DFT results

PBEsol run on V3S4 (P63/m, #176), substitutional Br on the S site (Br_S) (4-fold site), 1 in every 16 substituted finished: substitutional energy = 0.85 eV
rev-vdW-DF2 run on ordered In0.25Al0.75P (Pm, #6), substitutional Si on the Al site (Si_Al) (site 2 of 3), 1 in every 12 substituted (remark: doubtful: it includes the strain energy of another functional's geometry) finished: substitutional energy = 2.08 eV
r²SCAN run on Hf2Cr3Mn (R-3m), Zr substituting for Hf, 1 in 8 finished: substitutional energy = 0.24 eV
PET-OMat-S+D3(BJ) (machine-learned potential) run on MgTe (R3m, #160), substitutional As on the Te site (As_Te) (site 1 of 3), 1 in every 21 substituted finished: substitutional energy = 1.18 eV
HSE06 run on Zn2AlNO2 (Cmc21, #36), substitutional Pb on the Al site (Pb_Al), 1 in every 6 substituted (remark: doubtful: it includes the strain energy of another functional's geometry) finished: substitutional energy = 6.92 eV
PBEsol run on α-PbO2-type GeO2 (Pbcn, #60), substitutional B on the Ge site (B_Ge), 1 in every 8 substituted finished: substitutional energy = 2.08 eV
r2SCAN+rVV10 run on tau4-FeAl3Si2 (Pbcn, #60), substitutional Zn on the Si site (Zn_Si), 1 in every 8 substituted finished: substitutional energy = 0.49 eV
optPBE-vdW run on Ca3Pt3Cu (Cmcm, #63), substitutional Au on the Cu site (Au_Cu), 1 in every 6 substituted (remark: doubtful: it includes the strain energy of another functional's geometry) finished: substitutional energy = -0.37 eV